Simulation summary

Calculations on Ti5Ga2As2 in Cmce, No. 64 with r²SCAN yield a number of electrons in occupied 3d states per Ti atom of 2.9, a DOS-weighted average of E − E_F over occupied Ti 3d states of -1.65 eV, a number of electrons in occupied 4s states per Ga atom of 1.2, a DOS-weighted average of E − E_F over occupied Ga 4s states of -6.88 eV, a number of electrons in occupied 4p states per Ga atom of 2.6 and a DOS-weighted average of E − E_F over occupied Ga 4p states of -2.55 eV.
With r2SCAN+rVV10, we obtain for Rb3Na2I3Cl2 in I4/mmm a number of electrons in occupied 4p states per Rb atom of 6.0, a DOS-weighted average of E − E_VBM over occupied Rb 4p states of -9.40 eV, a number of electrons in occupied 5p states per I atom of 5.7, a DOS-weighted average of E − E_VBM over occupied I 5p states of -0.42 eV, a number of electrons in occupied 3p states per Cl atom of 5.8 and a DOS-weighted average of E − E_VBM over occupied Cl 3p states of -2.07 eV.
Calculations on Mg2VSbO6 in R3, No. 146 with r²SCAN yield a number of electrons in occupied 3d states per V atom of 3.1, a DOS-weighted average of E − E_VBM over occupied V 3d states of -2.29 eV, a number of electrons in occupied 5s states per Sb atom of 0.7, a DOS-weighted average of E − E_VBM over occupied Sb 5s states of -9.98 eV, a number of electrons in occupied 5p states per Sb atom of 1.1 and a DOS-weighted average of E − E_VBM over occupied Sb 5p states of -6.79 eV.
Calculations on AgTa2Te4 in Pm, No. 6 with r2SCAN+rVV10 yield a number of electrons in occupied 5p states per Te atom of 4.3 and a DOS-weighted average of E − E_F over occupied Te 5p states of -3.13 eV.
With r2SCAN+U, we obtain for SrCaCu(PO4)2 in P-1, No. 2 a number of electrons in occupied 3d states per Cu atom of 9.2, a DOS-weighted average of E − E_VBM over occupied Cu 3d states of -3.16 eV, a number of electrons in occupied 3p states per P atom of 1.0, a DOS-weighted average of E − E_VBM over occupied P 3p states of -4.82 eV, a number of electrons in occupied 2p states per O atom of 5.1 and a DOS-weighted average of E − E_VBM over occupied O 2p states of -2.58 eV.
Calculations on Y12Co5Sb in Immm, No. 71 with r²SCAN yield a number of electrons in occupied 5p states per Sb atom of 3.9 and a DOS-weighted average of E − E_F over occupied Sb 5p states of -3.11 eV.
Calculations on Ruddlesden-Popper BaGd2Mn2O7 in P4_2/mnm, No. 136 with r2SCAN+U yield a number of electrons in occupied 3d states per Mn atom of 4.9, a DOS-weighted average of E − E_F over occupied Mn 3d states of -4.37 eV, a number of electrons in occupied 2p states per O atom of 5.0 and a DOS-weighted average of E − E_F over occupied O 2p states of -3.87 eV.
Calculations on CrFe3Pd12 in P4/mmm, No. 123 with r²SCAN yield a number of electrons in occupied 3d states per Cr atom of 4.8, a DOS-weighted average of E − E_F over occupied Cr 3d states of -1.68 eV, a number of electrons in occupied 3d states per Fe atom of 6.3, a DOS-weighted average of E − E_F over occupied Fe 3d states of -4.05 eV, a number of electrons in occupied 4d states per Pd atom of 9.3 and a DOS-weighted average of E − E_F over occupied Pd 4d states of -2.94 eV.